First-principles data

B2 CoSi; r²SCAN (remark: doubtful: the average over energy may be far from the value at the Fermi level itself, and can even change the other way); N(E) within ~0.2 eV of EF: 0.473 states/eV per atom; average electron speed at the Fermi level: 2.730 10⁵ m/s; spin polarization near EF: -63.82 %
cubic AlYLaCd [No. 216]; MS1; N(E) within ~0.2 eV of EF: 0.731 states/eV per atom; average electron speed at the Fermi level: 3.402 10⁵ m/s
hexagonal Co3Si [No. 194], +2% biaxial strain in the (10-10) plane; TM; N(E) within ~0.2 eV of EF: 1.010 states/eV per atom; energy difference ΔE with respect to the unstrained lattice: 13.26 meV/atom; mean in-plane stress (negative in compression): 10.10 GPa
Mg3Au4Zn [P4/mmm]; GGA-PBEsol; N(E) within ~0.2 eV of EF: 0.275 states/eV per atom; Voigt–Reuss–Hill shear modulus: 28.95 GPa; Young's modulus (Voigt–Reuss–Hill average): 79.29 GPa; C11: 117.9 GPa; C12: 91.15 GPa; C13: 96.26 GPa
NiAs-type SnPt, -0.75% biaxial strain in the (0001) plane; GGA-PBEsol; N(E) within ~0.2 eV of EF: 0.361 states/eV per atom; average electron speed at the Fermi level: 9.792 10⁵ m/s; energy difference ΔE with respect to the unstrained lattice: 1.850 meV/atom; mean in-plane stress (negative in compression): -2.084 GPa
CoBi2O6 [P-31m]; HLE17; N(E) within ~0.2 eV of EF: 0.173 states/eV per atom; spin polarization near EF: -95.11 %; largest atomic spin magnetic moment: 2.662 μB
tetragonal Al3InGd [No. 107]; PBEsol+SOC (remark: not the ground state); N(E) within ~0.2 eV of EF: 0.735 states/eV per atom; largest atomic spin magnetic moment: 6.692 μB; maximum magnitude of the site-projected orbital moment: 0.171 μB
tetragonal AlPtW [No. 129]; HISS+SOC; N(E) within ~0.2 eV of EF: 0.268 states/eV per atom
tetragonal In5PtBa [No. 123]; HSE (remark: doubtful: the k-mesh, or the interpolation on it, may be too coarse); N(E) within ~0.2 eV of EF: 0.411 states/eV per atom
trigonal VTa2Si2C5 [No. 156]; r²SCAN; N(E) within ~0.2 eV of EF: 0.383 states/eV per atom
hexagonal PtHfSi [No. 186]; HSE12; N(E) within ~0.2 eV of EF: 0.156 states/eV per atom
tetragonal Sn3CdSe4 [No. 123]; r2SCAN+SOC; N(E) within ~0.2 eV of EF: 0.077 states/eV per atom
hexagonal PtB [No. 194]; HSE; N(E) within ~0.2 eV of EF: 0.305 states/eV per atom; average electron speed at the Fermi level: 8.063 10⁵ m/s
trigonal Cu3YAs2 [No. 164]; WC; N(E) within ~0.2 eV of EF: 0.090 states/eV per atom
orthorhombic B5N3As2 [No. 44], on the lattice of B5N3P2; rSCAN; N(E) within ~0.2 eV of EF: 0.032 states/eV per atom
tetragonal Al7AgCa2 [No. 115]; HSE; N(E) within ~0.2 eV of EF: 0.151 states/eV per atom
LaYSeP [R3m]; HSE; N(E) within ~0.2 eV of EF: 0.307 states/eV per atom; average electron speed at the Fermi level: 7.331 10⁵ m/s
Al2B [P-3m1]; GGA-PBEsol; N(E) within ~0.2 eV of EF: 0.272 states/eV per atom
rhombohedral Cs4NaNBr2 [No. 166]; GGA-PBEsol; N(E) within ~0.2 eV of EF: 0.685 states/eV per atom
tetragonal PtIrScMg [No. 99]; r²SCAN; N(E) within ~0.2 eV of EF: 0.259 states/eV per atom; intraband plasma frequency ωp (isotropic average): 3.387 eV; ħω_p,ab: 3.081 eV; c-axis unscreened plasma energy: 3.929 eV; orientation-averaged ρλ product: 28.49 10⁻¹⁶ Ω m²; ab-plane ρ × λ: 35.31 10⁻¹⁶ Ω m²
hexagonal ZnIrNb [No. 187]; vdW-DF3-opt1; N(E) within ~0.2 eV of EF: 0.672 states/eV per atom; average electron speed at the Fermi level: 4.467 10⁵ m/s
Nb3W2Mo [P2/m]; HSE; N(E) within ~0.2 eV of EF: 0.592 states/eV per atom
hexagonal SnAgTi6 [No. 187]; LDA+SOC (remark: doubtful: the average over energy may be far from the value at the Fermi level itself, and can even change the other way); N(E) within ~0.2 eV of EF: 1.272 states/eV per atom
tetragonal PtRu [No. 123]; r2SCAN+rVV10; N(E) within ~0.2 eV of EF: 1.294 states/eV per atom; average electron speed at the Fermi level: 5.006 10⁵ m/s